DFT results

| formula | symmetry | case | theory | remark | ΔE relative to the Pm configuration [meV atom⁻¹] |
|---|---|---|---|---|---|
| ordered Ga0.5Al0.5N | #160 | ordered R3m structure with 25% unlike-atom pairs | r2SCAN | doubtful: it includes the strain energy of another functional's geometry | 2.810 |
| W2NbCN2 | Cm | Cm order with 67% unlike pairs | PBEsol | doubtful: it includes the strain energy of another functional's geometry | 11.48 |
| Sn4SSe3 | Cc | - | rVV10 | doubtful: the k-mesh, or the interpolation on it, may be too coarse | -0.386 |
| ordered PtS0.5Se1.5 | #1 | - | SevenNet-0 (machine-learned potential) | doubtful: it includes the strain energy of another functional's geometry | -0.136 |
| ordered PbS0.375Se0.625 | #47 | - | LDA | doubtful: it includes the strain energy of another functional's geometry | 2.020 |
| CaPbZrTiO6 | #39 | - | LDA | doubtful: it includes the strain energy of another functional's geometry | -2.118 |
| TaSbO5 | #1 | ordered P1 structure with 33% unlike-atom pairs | PBEsol | - | -16.30 |
| ordered Mg0.25Cd0.75Te | #8 | ordered Cm structure with 46% unlike-atom pairs | PET-OMat-S (machine-learned potential) | - | -0.103 |